DFT results

rev-vdW-DF2 predicts that Sr₂Zn₆Ga₃ [No. 189] has a density of states within about 0.4 eV of the Fermi level of 0.413 states/eV per atom.

optPBE-vdW gives a (100) slab of LaVNiP₂ [No. 119] (7.6 Å film) a net moment of 0.4 μB/atom.

DFT (r2SCAN) gives Si_As (site 2 of 4) in Ga₃Al₄N₃As₄ [No. 44] (25% Si) a lattice constant a of 3.560 Å, a lattice constant b of 3.594 Å, a lattice constant c of 36.80 Å, a mean distance from the doped site to its 4 nearest neighbours of 2.448 Å and a change in volume per atom of -0.409 %.

DFT-LDA predicts that the (110) surface of BaIr8P4 [I4/m] (14.6 Å film) has a calculated band gap of 0.0 eV.